DFT results

PBE gives Cd<sub>3</sub>InGaO<sub>6</sub> (space group R3m) (remark: doubtful: it includes the strain energy of another functional's geometry) a formation energy from the elements of -1.20 eV per atom. SevenNet-0 (machine-learned potential) predicts that PtPd<sub>3</sub>CuAl<sub>3</sub> (space group P4mm) (-3.6% biaxial (100) strain at constant perpendicular cell length) has a strain energy of 42.29 meV per atom and an avg. in-plane stress (+ = tension) of -14.64 GPa.